Calculated properties

WC gives neutral interstitial oxygen (Oᵢ) in rutile-type SiO₂ (in-plane strain: -3.6% biaxial, plane: (001), cell size: 24 atoms, μ_Si at the Si-rich limit) (remark: doubtful: it includes the strain energy of another functional's geometry) a formation energy E_f of 9.6 eV.
DFT (r2SCAN) predicts that a neutral vacancy on the silicon sublattice (VSi) (site 1 of 2) in NiPdSi₂ in No. 31 (32-site supercell) has an electronic density of states near the Fermi level (within about 0.4 eV) of 0.257 states/eV per atom.
PBE+D3 gives silicon at the arsenic position (SiAs) (site 1 of 2) in In₅P₃As₂ in No. 8 (x_Si = 25%) a theoretical HOMO-LUMO energy gap ΔE_HL of 0.000 eV.
rev-vdW-DF2 gives a sheet of PbMgO₂ in No. 99 (2L) an average nearest-neighbor distance of 2.097 angstrom, a separation of the outermost nuclei along the surface normal of 6.187 angstrom and an avg. interlayer spacing of 4.603 angstrom.
HSE06@PBE predicts that the (010) surface of TaNbO5 in P21/m (3.8 Å film) has a theoretical lowest direct bandgap of 4.811 eV.
r²SCAN+rVV10 gives ZrHf in No. 187 (remark: doubtful: it includes the strain energy of another functional's geometry) a heat of formation of 0.0 eV/atom.
DFT (LDA) predicts that Al substituting for Si (next to 3 N and 1 O) in BaSi6N8O in Cm (1 in 12) has a theoretical maximum gap around the Fermi energy of 4.075 eV and a theoretical HOMO-LUMO energy gap ΔE_HL of 0.000 eV.
DFT (PBE) gives Sn₂AuPd(112̄0) surface in No. 164 (film 4.2 angstroms in thickness) an average nearest-neighbor distance of 2.720 angstrom, a slab thickness d between the centres of the outermost atoms of 2.939 angstrom and a shortest interatomic contact of 2.693 angstrom.
DFT (PBE) gives beta-AlGaO₃(0 0 1) surface (film 5.6 angstroms in thickness) a conduction band minimum below the vacuum level of 5.3 eV.
DFT (PBEsol) predicts that a (100) film of Ga₃Zr (slab thickness of about 10 Å) has a theoretical VBM–CBM gap of 0.0 eV.
PET-OMat-S (machine-learned potential) gives Ga₄In₄P₂Sb₅As in No. 42 a bulk modulus K of 45 GPa.
DFT (LDA) gives a sheet of As₂Sb₂Se₃Te₃ in No. 8 (1L nanosheet) (remark: doubtful) a conduction band minimum below the vacuum level of 4.3 eV.